Compound  Space group  System  Theory  Remark  Result
Al1 Ca1 Pt2  P4/mmm, no. 123  -  MS-PBEl  doubtful  Fermi-surface average of v_F 4.695 10⁵ m/s
Ba1 N2 Zr1  P4/nmm, no. 129  -1.5% uniaxial strain along [001]  r²SCAN+rVV10  -  directional harmonic mean hole mass ⟨1/m_h*⟩⁻¹ 0.534 m_e; total energy per atom referenced to zero strain 1.523 meV/atom; tension-positive uniaxial stress -1.690 GPa
Ag1 Al1 O4 Si1  I-4, no. 82  -  r2SCAN meta-GGA  -  elastic stiffness constant C33 122.7 GPa; elastic stiffness constant C44 37.36 GPa; ν (Hill average) 0.328; longitudinal acoustic velocity (polycrystalline average) 5.801 km/s; speed of sound (shear waves, polycrystal) 2.933 km/s; Debye temperature from elastic constants 410.5 K
Co1 Mg3 O4  Cmmm, no. 65  -  DFT (PBEsol)  -  E_form -2.21 eV/atom
Ba1 Fe1 La1 Mg2  P4/mmm, no. 123  -2% biaxial strain in the (001) plane  r2SCAN meta-GGA  -  mean density of states in a window of roughly ±0.2 eV centred on E_F 0.832 states/eV per atom; total energy per atom referenced to zero strain 4.740 meV/atom; mean in-plane normal stress in the tension-positive convention -1.386 GPa
La1 Mo1 N3  P21/m, no. 11  -2% biaxial strain in the (001) plane  r2SCAN meta-GGA  -  electron effective mass 0.83 m_e
Cd1 Li2 S4 Sn1  I-42m, no. 121  -  DFT (PBEsol)  -  lowest zone-center optical phonon frequency (negative if imaginary) 70.44 cm⁻¹
In1 N2 Sc1  P3m1, no. 156  -2.4% uniaxial strain along [0001]  r2SCAN meta-GGA  -  electron effective mass 0.21 m_e